{"formula": "hexagonal Bi3CuTi5", "sg": "P63/mcm, no. 193", "xc": "r2SCAN", "average QTAIM charge of Ti [e]": 1.05, "average QTAIM charge of Cu [e]": -1.10, "average QTAIM charge of Bi [e]": -1.39}
{"formula": "monoclinic TiMnTlCl6", "sg": "Cc, no. 9", "xc": "r²SCAN+U+rVV10", "average QTAIM charge of Tl [e]": 0.80, "average QTAIM charge of Mn [e]": 1.46, "average QTAIM charge of Ti [e]": 1.93, "average QTAIM charge of Cl [e]": -0.70}